According to B3LYP-D4/C-PCM, the first transition state in the aqueous cleavage of the Ga-P bond of Ga(OH)2(H2O)-PH2 (a cluster model of GaP) by H3PO4 (no further explicit waters, etchant at 1 mol/L, a path on which the metal first binds the new group; at this point: Ga-O forms and H transfer) has an internuclear distance of the scissile Ga–P bond to the leaving group of 2.327 Å, a magnitude of the imaginary wavenumber of 361 cm^-1, an incipient Ga–O bond length of 2.212 Å and an angle between the incoming and leaving groups at the reaction center of 92 °.